{"formula": "α-cristobalite SiO₂(101) surface with 4.9 single silanol groups/nm²", "case": "reaction In-O-H* + TiCl4 → In-O-TiCl3* + HCl (next cycle's ligand exchange; following O-H* + InMe3 → O-InMe2* + CH4 and then O-InMe2* + H2O → O-InMe(OH)* + CH4 and then O-InMe(OH)* + H2O → O-In(OH)2* + CH4; the grafted In is bonded to one O and one OH of the surface), 1.63 nm² cell", "xc": "transition-state theory on RPBE//r²SCAN+rVV10", "remark": "r2SCAN+rVV10 missed its lab check on barriers; a lower path may exist; other bonds change too; the starting surface has a lower form", "log10 of the pseudo-first-order rate constant (s⁻¹) for reaction of a free site with the gas at 1 Torr and 300 °C": -1.5, "log10 of the pseudo-first-order rate constant (s⁻¹) for reaction of a free site with the gas at 1 Torr and 400 °C": -1.1, "base-10 log of the elementary-step rate constant, in s⁻¹, from the adsorbed initial state at 100 °C": 4.9, "base-10 log of the elementary-step rate constant, in s⁻¹, from the adsorbed initial state at 200 °C": 6.7, "base-10 log of the elementary-step rate constant, in s⁻¹, from the adsorbed initial state at 300 °C": 7.8, "base-10 log of the elementary-step rate constant, in s⁻¹, from the adsorbed initial state at 400 °C": 8.6}